## hexagonal N2 Ta1 V1 [P-6], -0.75% uniaxial strain along [1-100]
r2SCAN results
computed bandgap energy: 0.00 eV

## orthorhombic B2 Co1 Mn1 [Pmn21]
PBE results
a-axis length: 3.021 Å
cell parameter along the b axis: 5.308 Å
unit-cell edge length c: 4.011 Å
density: 6.994 g/cm^3
mean NN distance: 1.968 Å
shortest Mn nearest-neighbour distance: 2.132 Å

## trigonal Al1 As2 B2 P1 [P3m1]
MACE-MPA-0 (machine-learned potential) results
isotropic shear modulus μ (Hill approximation): 34.29 GPa
modulus of elasticity (Hill average): 91.80 GPa
elastic tensor component C11: 125.7 GPa
elastic tensor component C12: 50.92 GPa
elastic tensor component C13: 87.89 GPa
elastic tensor component C33: 206.0 GPa

## trigonal C2 Si1 Ti1 [P3m1], P3m1 order with 38% unlike pairs
r2SCAN results
hole conductivity effective mass (directional harmonic mean): 0.723 m₀

## tetragonal Al1 Cu1 Ti2 [P4/mmm]
EAM (force field) results
bulk elastic modulus: 84 GPa

## tetragonal HfH2 (hafnium dihydride) [I4/mmm], on the lattice of TiH2
MACE-MPA-0 (machine-learned potential) results
remark: doubtful: it relaxed to a cell whose proportions differ from the given one's by over 8%; without LO-TO splitting
highest phonon wavenumber at q = 0 (without LO–TO splitting): 1562 1/cm

## In2GaAs3 [P3m1], on the lattice of In2GaP3
HSE06 results
computed lowest direct bandgap: 0.788 eV

## trigonal Ba1 K2 S2 [P-3m1]
PBE results
remark: doubtful
hole conductivity effective mass (directional harmonic mean): 2.717 m₀